Computed values

- rutile SnO2 (P42/mnm, no. 136), C(O), total magnetic moment 0 μB for q = +4 and 1 μB for q = +3, metastable configuration at q = +3: HSE06 (remark: it has rearranged away from the named sites; one charge is never the lowest (negative U); the same atoms are lower as another defect; an unsure charge correction) generalized coordinate change ΔQ, charge states +4/+3 2.92 amu^½ Å, largest atom displacement on changing charge state, +4/+3 0.18 Å
- wurtzite AlN, P(Al), total magnetic moment 1 μB for q = +1 and 0 μB for q = 0, metastable configuration at q = +1: HISS (remark: one charge is never the lowest (negative U)) generalized coordinate change ΔQ, charge states +1/0 2.57 amu^½ Å, largest atom displacement on changing charge state, +1/0 0.52 Å
- wurtzite GaN (P63mc), Al on Ga's site next to Be on Ga's site, net spin 1 μB at charge 0 and 0 μB at charge -1: HISS generalized coordinate change ΔQ, charge states 0/-1 2.86 amu^½ Å, largest atom displacement on changing charge state, 0/-1 0.48 Å
- diamond cubic Si, Au(Si)–Se(Si) complex, net magnetization 1 μB (q = 0), 0 μB (q = -1): HSE06 generalized coordinate change ΔQ, charge states 0/-1 2.25 amu^½ Å, largest atom displacement on changing charge state, 0/-1 0.12 Å